Simulation summary

[HSE06 hybrid DFT] GaSTeTl (No. 69): computed min. direct gap = 0.82 eV
[r2SCAN meta-GGA] OSi3Y (No. 164): magnetization M = 0.00 μB per atom
[r2SCAN meta-GGA] Mg-Ir-In compound MgIrIn2 (No. 225): magnetization M = 0.00 μB per atom
[DFT (PBEsol)] KNaO6TaW (No. 160): mean atomic volume = 12.1 Å3/atom
[r2SCAN meta-GGA] CuAg2Au3 (P4/mmm): magnetization M = 0.00 μB per atom
[r2SCAN meta-GGA] Na-Ca-Bi compound Na2Ca2Bi3 (No. 199): E_f = -0.60 eV atom⁻¹
[r2SCAN meta-GGA] ZnBe3Te4 (I-42m), (102) surface: surface energy = 0.40 J/m2
[r²SCAN+rVV10] In2Sb2Te5 (No. 166): mean atomic volume = 34.3 Å3/atom
[r2SCAN meta-GGA] Y2Zr2O7 (yttrium zirconium oxide) (No. 2) (remark: without LO-TO splitting): highest phonon wavenumber at q = 0 (without LO–TO splitting) = 814 cm-1
[r2SCAN meta-GGA] C2NTa3 (No. 166): shear modulus G = 211 GPa, modulus of elasticity in tension = 524 GPa
[Boltzmann equation in PET-OMat, on a structure that the potential relaxed and DFT didn't] B2MnO6Zr (No. 148), temperature: 300: mean lattice thermal conductivity κL at 300 K (BTE, machine learning potential) = 5.34 W m-1 K-1, phonon thermal conductivity in the direction of highest conductivity at 300 K from Boltzmann transport calculations with an ML potential = 5.64 W m-1 K-1, LTC in the most thermally resistive direction at 300 K from the phonon Boltzmann equation with MLIP force constants = 4.75 W m-1 K-1, max-to-min anisotropy ratio of the phonon thermal conductivity at 300 K from BTE calculations with a machine-learned force field = 1.19, direction-averaged LTC in the isotopically pure limit at 300 K (MLP-based phonon BTE) = 5.46 W m-1 K-1, average phonon linewidth as a percentage of frequency at 300 K from a BTE calculation with a machine learning potential (MLP) = 1.93 %
[r2SCAN meta-GGA] Pd8Ge (palladium germanide) (No. 65): E_f = -0.18 eV atom⁻¹
[HSE06 hybrid DFT] Al2SeO6 (P321): computed min. direct gap = 4.60 eV, bandgap calculated with spin–orbit coupling (SOC) = 4.60 eV
[perturbation theory (r²SCAN)] CaAl2Si2-type As2BaCd2 (No. 164): electronic dielectric constant supplied to AMSET = 11.7
[r2SCAN meta-GGA] MgMn2Se2S (P3m1): largest atomic magnetic moment = 4.25 μ_B, magnetization = 0.00 T, min(E_non-FM) − EFM = -130 meV per magnetic atom
[linear response in r²SCAN] C2N2NbTi3 (No. 123), spin-orbit: if heavy: electron-phonon coupling strength = 0.68